First-principles data

MnFeO(PO<sub>4</sub>) in C2/c, No. 15 by r²SCAN+U → magnetization M 0.00 μB per atom
CsNaSrSi<sub>4</sub> in P2<sub>1</sub>3, No. 198 by DFT-r2SCAN → magnetization M 0.00 μB per atom
NbSiO4 in Pnma by DFT-r2SCAN → magnetization M 0.00 μB per atom
ZnPtO2 in Pm by DFT-r2SCAN → magnetization M 0.00 μB per atom